Simulation summary

FeNi4 (space group I4/m, #87), (101) face, Fe termination above Ni and, on the other side, Ni termination above Ni, Ni and Ni; r²SCAN; mean surface energy: 2.59 J/m²; mean tensile surface stress averaged over directions: 1.9 N/m
manganese(II) metaphosphate (MnP2O6) (space group C2/c, #15), (001) face, 2 O termination above O and P, from the bulk band edges; r2SCAN+U; electron affinity: 2.8 eV
Y5Ge0.75Sn2.25 (space group P63/mcm, #193), random-alloy phase; r²SCAN; volume: 28 Å³/atom
LaIrSi (space group P213, #198), As in dilute solid solution; r²SCAN (remark: it replaces Si); heat of solution at saturation: 1.15 eV; change of volume: 0.3 Å³ per solute atom